Simulation summary

fluorinated anatase TiO2(101), with 5.2 terminal F and 5.2 bridging F per nm², etch step *TiF2 + *O + HF(g) + H2O(g) → *TiF2-F + *O-H + H2O(g) (HF splitting its H-F bond over TiF2 and O, with H2O as the proton's relay), 1.16 nm² cell | RPBE//r2SCAN+rVV10 (remark: not checked against measurements; the product is barely a minimum) | reaction energy (from the separated reactants to the adsorbed products, before desorption) 1.03 eV | desorption energy of the gaseous product 0.26 eV